Computed values

- MgMnB4 (P6/mmm): DFT (r2SCAN) λ_dip (reflectance) 610 nm, reflectance at the dip 36 %
- La2OS2 (Ibam): DFT (r2SCAN) electric field gradient V_zz at La -17.0 ×10²¹ V/m², η_Q(La) 0.95, modulus of the lanthanum nuclear quadrupole coupling e²Qq/h 84.8 MHz, La NQR frequency ν_NQR (highest line) 16.4 MHz, electric field gradient V_zz at O 0.20 ×10²¹ V/m², η_Q(O) 0.03